Compound, Symmetry, Theory, Remark, Magnetic moment per atom [μ_B/atom]
YHfN2, R-3m, r²SCAN, -, 0.00
SrRhCd, No. 62, r²SCAN, -, 0.00
CoAs, P63/mmc, r²SCAN+rVV10, the magnetic order is undecided, 0.00
PuGa₅, No. 71, r²SCAN, -, 0.94
AlHfN2, P4/mmm, r²SCAN, -, 0.00
NaFeTi3O8, Cm, HSE, -, 0.00
BaNi₂(AsO₄)₂, No. 148, r²SCAN+U, -, 0.00
MnPd₃Zn₁₂, No. 123, r²SCAN, -, 0.21
BaCu₃O₄, No. 65, r²SCAN, -, 0.00
Nb5Pd4P4, I4/m, r²SCAN, -, 0.00
NbAu, No. 67, r²SCAN, -, 0.00
TiV₂O₄, No. 227, r²SCAN+U, -, 0.00
scandium oxysulfide, No. 194, r²SCAN, -, 0.00
BaRh₂Ge₂, No. 14, r²SCAN, -, 0.00
Ca₃C₃Br₂, No. 63, r²SCAN, -, 0.00
IrCuB, No. 43, r²SCAN, -, 0.00
Ga₂Ti₇O₆, No. 12, r²SCAN, -, 0.00
Cs₃Co₂F₉, No. 15, r²SCAN+U, the magnetic order is undecided, 0.57
ordered HgGe₀.₅Si₀.₅As₂, No. 82, r²SCAN+rVV10, -, 0.00
Li₅Hf₃Se₈, No. 166, r²SCAN+rVV10, -, 0.00
FeAl₆Si₂, No. 189, r²SCAN, -, 0.00
half-Heusler ZrPdPb, -, r²SCANh, -, 0.00
Na₂Sb₄O₇, No. 15, r²SCAN, -, 0.00
AgCuSe₂, No. 12, r²SCAN+rVV10, -, 0.00
CaTiGeO5, C2/c, r²SCAN, -, 0.00
Sb₂Te₂S, No. 166, r²SCAN+rVV10, -, 0.00
lithium tin trichloride, No. 161, r²SCAN, -, 0.00
chalcopyrite silver aluminium selenide, -, r²SCAN, -, 0.00
Hf3Cu4Si2, P-62m, r²SCAN, -, 0.00
Cs₂K₅O₂Br₃, No. 139, r²SCAN+rVV10, -, 0.00
brownmillerite Sr2In2O5, Ima2, HSE, -, 0.00
Sr₂Ru₃O₈, No. 12, PBE0, -, 0.00